{"formula": "nickel monoaluminide", "sg": "Pm-3m, cubic", "case": "atomic O_ads on the (110) face, unreconstructed, with the step along [1-11], on the vicinal (5 4 -1) surface with terraces 10.5 Å wide, one O per 9.9 Å of step, with O at the step, bonded to 1 Al of the step's foot, 1 Al of the step's edge, 1 Al of the terrace and 1 Ni of the step's foot", "xc": "DFT (PBEsol)", "remark": "not checked against measurements; on a coarse k-mesh; may be a saddle", "site energy referenced to the most favourable position at the step [eV]": 0.31}
{"formula": "elemental ruthenium", "sg": "P6_3/mmc, hexagonal", "case": "atomic I_ads on the (0001) face, unreconstructed, with the A step (close-packed, with a square microfacet), on the vicinal (01-19) surface with terraces 10.5 Å wide on average, between A and B steps in turn, one I per 8.1 Å of step, with I at the step, bonded to 1 Ru of the step's foot, 2 Ru of the terrace and 1 Ru of the step's edge", "xc": "DFT (PBEsol)", "remark": "not checked against measurements; on a coarse k-mesh; may be a saddle", "site energy referenced to the most favourable position at the step [eV]": 0.22}